Computed values

compound & space group & case & theory & remark & result \\
\hline
cubic Mo (molybdenum) & Im-3m & Os_Mo at the unstable stacking fault along the 1/2[11-1] slip path on (112) & r²SCAN & - & Bader charge of Os (on the site nearest the fault plane) -1.16 e; distance from Os to its nearest atom (on the site nearest the fault plane) 2.618 Å; Bader charge of Os (far from the fault) -1.23 e; distance from Os to its nearest atom (far from the fault) 2.738 Å; relaxation volume (far from the fault) -1.5 Å³ \\
clean MgO(100) with adsorbed O$_3$ & - & adsorbed without dissociation, 0.71/nm² & RPBE-D3//r²SCAN+rVV10 & the gap nearly closes, so it's sensitive to the cell and method & adsorption energy (negative if bound) -0.68 eV \\
NH$_2$/NH-terminated amorphous Si$_3$N$_4$ (4.3 NH$_2$/nm², 4.3 NH/nm²) & - & reaction [C4H8O]* + Ru(tmm)(CO)3 → [C4H8O]Ru(tmm)(CO)2* + CO (Ru(tmm)(CO)3 = tricarbonyl(trimethylenemethane)ruthenium) at a full inhibitor layer of butanal (bound by butanal → C4H8O*; 0.9 per nm²), lateral cell area: 1.16 nm² & r²SCAN+rVV10 & not checked against measurements; a spectator ligand has slipped on or left its metal; its edge-sharing tetrahedra may be unusually reactive; one patch of a glass that a learned potential made; the slab has a lower form & transition-state energy (relative to the separated reactants) 2.26 eV; activation barrier (from the adsorbed state) 3.02 eV; reaction energy (from the separated reactants to the adsorbed products) 2.08 eV; reaction energy (from the separated reactants to the separated products) 2.08 eV \\
aqueous-phase water attack on the H-rich nitride or polysilazane model cluster SiH(NH$_2$)$_2$-NHSiH$_3$ with rupture of the Si–N bond & - & associative pathway in pure water, 3 extra explicit H2O & PBE0-D3(BJ)/SMD//B3LYP-D4 & this method missed its lab check; ωB97M-V's Si-N barriers are far below those from measured etch rates & Gibbs energy barrier at 25 °C (largest rise from the reactants or any minimum reached first) 67.4 kJ/mol; log10 of the Eyring rate per bond in s⁻¹ (25 °C, in pure water) 1.0 \\
Hf$_{0.5}$Zr$_{0.5}$O$_2$ (polar orthorhombic, Pca2_1) co-doped with La on 12.5% and Ge on 6.25% of cation sites, with charge-compensating vacancies on 3.12% of the O sublattice & - & fully relaxed, single Hf$_{13}$Zr$_{13}$La$_4$Ge$_2$O$_{62}$ SQS & PBEsol & - & mean static permittivity (at fixed strain) 25.5; static permittivity along the long axis a (at fixed strain) 23.4; static permittivity along b (at fixed strain) 26.8; static permittivity along the polar axis c (at fixed strain) 26.4 \\
wurtzite AlN alloyed with Ca and Hf at 25% and 25% of the cation sites, respectively & - & 0 GPa, Al$_{24}$Ca$_{12}$Hf$_{12}$N$_{48}$ quasirandom supercell, single configuration, one polar domain & HSE06 & the same calculation in r2SCAN+rVV10 missed its lab check & piezoelectric constant d33 35.4 pm/V; piezoelectric constant d31 -12.2 pm/V; piezoelectric constant d15 -3.3 pm/V; piezoelectric constant d33,f of a clamped film (along c) 17.52 pm/V \\
hafnium-doped P6₃mc ZnO with 1.39% substitution on the zinc sublattice (5.9×10²⁰ dopant atoms/cm³) & - & non-SOC calculation, ordered array of neutral impurities, host at its undoped r2SCAN lattice constants & TASK on r²SCAN geometries & the same calculation in HSE06 missed its lab check & rise of the absorption edge (undoped host with as many electrons in rigid bands) 1.281 eV; optical effective mass (undoped host with as many electrons in rigid bands) 0.460 m_e; unscreened plasma energy (undoped host with as many electrons in rigid bands) 1.88 eV \\
Ru(0001), with a quarter layer of O in hcp hollows (2×2) & - & etch step HF(g) → F (on 1 Ru) + H (on 1 O) (HF splitting its H-F bond, starting over Ru and O), 1.01 nm² cell & rev-vdW-DF2//r²SCAN+rVV10 & not checked against measurements & activation barrier (from the adsorbed state) 0.22 eV; transition-state energy (relative to the separated reactants) -0.17 eV; reverse barrier 0.14 eV \\
AlN(0001) with a mixed 3:1 NH$_2$:NH$_3$ termination, one group on every top Al atom & - & reaction Ru(tmm)(CO)3 → Ru(tmm)(CO)2* + CO (Ru(tmm)(CO)3 = tricarbonyl(trimethylenemethane)ruthenium), surface cell area 1.00 nm², p = 10 Pa & transition-state theory on rev-vdW-DF2//r²SCAN+rVV10 & not checked against measurements; the polar slab has an unscreened field & Arrhenius activation energy of desorption of the gaseous product (250 °C) 0.07 eV; log10 of the rate constant of desorption of the gaseous product in s⁻¹ (250 °C) 12.9 \\
amorphous phase of In-Ga-Zn-O with 1:3:2 cation stoichiometry & - & Zn atom (bonded to 5 O; to 4 O without the defect; 3.98 Å from the defect) at an O vacancy (charge +2; the missing O was bonded to 2 In and 1 Zn; nearest metals In at 2.2 Å, In at 2.5 Å, Zn at 2.7 Å, Ga at 3.4 Å and Ga at 3.5 Å) & HSE06 on r²SCAN geometries & such values missed their lab check; a learned potential made the glass; includes a lasting rearrangement of the glass & quadrupole coupling C_Q of ⁶⁷Zn -19.6 MHz \\
free pair of neutral iron and cobalt atoms & - & collision treated classically, repulsive wall only, lowest state found, as a function of relative translational energy & scalar-relativistic MP2 & not checked against measurements; less sure, as one determinant describes the pair poorly; far from CCSD(T), as second order isn't enough & momentum-transfer cross section (at 100 eV) 2.93 Å²; momentum-transfer cross section (at 300 eV) 1.89 Å²; momentum-transfer cross section (at 1000 eV) 1.03 Å²; momentum-transfer cross section (at 3000 eV) 0.551 Å² \\
gas-phase formation of Ta(SiHCl$_2$)Br$_4$ and HBr from TaBr$_5$ and SiH$_2$Cl$_2$ by silylation & - & - & ωB97X-D3(BJ) & - & reaction entropy at 298 K and 1 bar -11.9 J/(mol K); zero-point contribution to the reaction enthalpy -5.7 kJ/mol \\
H-covered Si(100)-(2×1) at 1 ML (one H per dimer atom) & - & reaction Si-H* + Sn(NMe2)4 → Si-Sn(NMe2)3* + HNMe2 (ligand exchange on a hydrogen-ended surface), 1.18 nm² slab cell & HSE06-D3(BJ)//r²SCAN+rVV10 & not checked against measurements & activation barrier (from the adsorbed state) 0.50 eV; transition-state energy (relative to the separated reactants) -0.30 eV; reverse barrier (from the adsorbed products) 1.23 eV; overall barrier (largest rise from any state to a later one, desorption included) 0.50 eV \\
bare WC(0001), ending in W & - & H2 adsorbed, lateral cell area: 0.88 nm² & r²SCAN+rVV10 & not checked against measurements & molecular adsorption energy (negative if bound) -0.54 eV \\
a-InGaZnO$_4$ (low density, 4.75 g/cc) & - & Ga atom (bonded to 4 O at 1.80 to 1.94 Å), quenched sample no. 2, free of defects & r²SCAN & such values missed their lab check; a learned potential made the glass & quadrupole coupling C_Q of ⁷¹Ga -19.3 MHz; field-gradient asymmetry η 0.74 \\
a free-standing (001) film of 6 cation layers cut from polar orthorhombic (Pca21) ZrO2 & - & polar axis c, with 1 × (NH2⁻ added on the positive face and H⁺ added on the negative face) per 27 Å² cell & PBEsol on r²SCAN+rVV10 geometries & not checked against measurements & surface energy (mean of both faces, relative to the crystal and free NH3 at 0 K) 1.3 J/m²; energy relative to the bulk monoclinic (P21/c) phase and free NH3 at 0 K 417.6 meV per cation; energy of the crystal that it was cut from relative to the bulk monoclinic (P21/c) phase 52.3 meV per cation \\
monoclinic HfO2 & P21/c & Zr on Hf's site next to a vacancy of O, on the O site with 4 Hf neighbours at a mean 2.20 Å, net spin 1 μB at charge -1 and 0 μB at charge -2 & DD-r²SCAN & the spin is unsure; such barriers missed their lab check, and real ones can be far lower & classical capture barrier from the configuration-coordinate curves (electron capture at charge -1) 0.02 eV; Marcus capture barrier (electron capture at charge -1) 0.02 eV \\
rs-MgO (16-f.u. supercell, 2 Mg replaced with Be) & - & +2% biaxially strained (111) film, modeled by one quasi-random P1 supercell & r²SCAN+rVV10 & not checked against measurements & mean bond length of Be 1.618 Å; shortest bond of Be 1.585 Å; effective coordination number of Be 3; largest displacement of Be from its ideal site 0.86 Å; mean bond length of Mg 2.104 Å; shortest bond of Mg 1.996 Å \\
gas-phase reaction Si(OCH3)3(CH2CH2CH3) + cyclo[OSiH2OSiH2OSiH2] → Si(OCH3)2(CH2CH2CH3)(OSiH2OSiH2OSiH2OCH3) & - & second reactant: a molecular model of a siloxane ring of three Si; surface modeled: silica & ωB97M-V//ωB97X-D3(BJ) & - & Eckart tunneling factor at the highest transition state (100 °C) 1; Eckart tunneling factor at the highest transition state (200 °C) 1; Eckart tunneling factor at the highest transition state (300 °C) 1; Eckart tunneling factor at the highest transition state (400 °C) 1 \\
hexagonal SiC (carborundum) & P6$_3$mc & 4H phase, sheared along [-1-123] on (11-22), remaining stresses zero & HSE06 on r²SCAN geometries & on a coarse k-mesh that may miss the band edges & band gap (at r2SCAN's highest stress) 0.17 eV \\
Si$_2$Cl$_6$* on Co/Si-terminated CoSi$_2$(110) & - & - & rev-vdW-DF2 & - & zero-point energy change on adsorption 0.01 eV; net Bader charge on the adsorbate -0.07 e; work function change on adsorption (one adsorbate per 1.21 nm²) -0.45 eV; highest harmonic wavenumber of the adsorbate 583 cm-1 \\
tetragonal HfSiO$_4$ (hafnium(IV) silicate) & I4$_1$/amd & substitutional Al on the Si site (Al$_{Si}$), charge +1, spin 1, about C2 symmetry, nucleus: Al with 4 O at 1.68 to 1.79 Å, part of the defect, 1.79 Å from the atom with the most spin & PBEsol on HSE06 geometries & a lower, rearranged state exists; not a gapped ground state in this method; the isotropic part lacks core polarization & isotropic ²⁷Al hyperfine coupling a -16.0 MHz; axial ²⁷Al hyperfine coupling b (A∥ = a + 2b) 0.46 MHz \\
AlMe2Cl adsorbed on bare Ti(0001) & - & coverage 0.84 per nm², reacted: split into AlCH3 (on Ti), CH3 (on Ti) and Cl (on Ti), 1 Al-C and 1 Al-Cl bonds opened & vdW-DF2 & the same calculation in r2SCAN+rVV10 missed its lab check; counts from the monomer, though the vapour can be largely dimers; other products may be lower & reactive adsorption energy from the gas (negative if exothermic) -3.20 eV \\
Ti(N(CH3)2)3Cp adsorbed on Si/Ti-terminated C54-TiSi2(131) (axes a < b < c) & - & - & RPBE//rev-vdW-DF2 & the same calculation in rev-vdW-DF2 missed its lab check; some starts fell apart, so it may be short-lived & formation energy (against Ti(N(CH3)2)3Cp(g)) 0.29 eV; formation energy (against Ti(s), CH4(g), NH3(g) and H2(g)) 12.12 eV \\
hydroxylated α-Al$_2$O$_3$(0001) with 15.3 bridging OH/nm² & - & reaction O-AlMe2* + H2O → O-AlMe(OH)* + CH4 (co-reactant's ligand exchange; following O-H* + AlMe3 → O-AlMe2* + CH4; the grafted Al is bonded to one O and one OH of the surface), 1.37 nm² slab cell & RPBE//r²SCAN+rVV10 & not checked against measurements & adsorption energy before reaction (negative if bound) -0.27 eV; reaction energy (from the separated reactants to the separated products) -1.53 eV; reaction energy (from the separated reactants to the separated products, at the best site found) -1.72 eV; reaction energy (from the separated reactants to the adsorbed products, before desorption) -1.38 eV; desorption energy of the gaseous product -0.15 eV \\
the reaction Rh(CH2CHCHCH2)(Cp)* → Rh(cyclo[CCHCHCHCH])(CH2CHCHCH2)* + H* on Rh(211) & - & - & RPBE//rev-vdW-DF2 & - & activation barrier from the adsorbed reactant 0.59 eV; energy of the transition state relative to the gas-phase reactant -0.66 eV \\
WOCl$_3$* → WCl$_3$* + O* on the Si-terminated tetragonal WSi$_2$(112) surface & - & - & rev-vdW-DF2 & this method puts whole depositions too far uphill; the surface itself rearranges & reaction energy (each species adsorbed separately) -0.98 eV \\
S_Ir in IrSi(011) (Si-terminated, site depth 0.6 Å) & - & unit cell with b < a < c, S leaves the site during geometry optimization & rev-vdW-DF2 & this method missed its lab check on pure metals; reference state: a whole plane shifted sideways, so it may depend on the slab's size & segregation energy (from the like site 3.5 Å deep, negative if this site is favored) -1.80 eV \\
clean Cu(111) & - & reaction Ru(tmm)(CO)3 → Ru(tmm)(CO)2* + CO* (Ru(tmm)(CO)3 = tricarbonyl(trimethylenemethane)ruthenium) at a full inhibitor layer of ethanethiol (bound by EtSH → C2H5S* + ½ H2; 6.1 per nm²), lateral cell area: 1.48 nm² & optB88-vdW//r²SCAN+rVV10 & not checked against measurements; a surface atom is drawn up, over an unknown barrier & reaction energy (from the separated reactants to the adsorbed products) 1.09 eV \\
AsH$_3$ adsorption complex on clean Co(0001) & - & coverage 1.19 per nm², reacted: split into As (on Co) and 3 × H (on Co), 3 As-H bonds opened & RPBE & the same calculation in r2SCAN+rVV10 missed its lab check; other products may be lower & reactive adsorption energy from the gas (negative if exothermic) -2.42 eV \\
amorphous InZnO_x (In/Zn = 1/5) & - & O atom (bonded to 3 Zn; to 4 Zn without the defect; 3.42 Å from the defect) at interstitial H (charge -1; as H on metal; nearest metals Zn at 1.7 Å, Zn at 1.9 Å, In at 2.5 Å, Zn at 2.6 Å and Zn at 2.7 Å) & r²SCAN & not checked against measurements; a learned potential made the glass; usually not the lowest form at this charge; without the cell's charged background, about 0.2 eV higher per unit of positive charge; with the core hole its sign may differ & initial-state O 1s binding-energy shift (relative to its element's mean in the defect-free film) -0.78 eV; initial-state O 1s binding-energy shift (relative to the same atom without the defect) -0.27 eV \\
one Ir atom on free-standing monolayer 1H-MoS2 with a 21.8° tilt boundary of pentagons and heptagons, with Mo-Mo bonds & - & where it lands & r²SCAN+rVV10 & the spin state depends on the k-mesh & Hirshfeld moment of Ir 0.52 μB; net spin moment 3 μB \\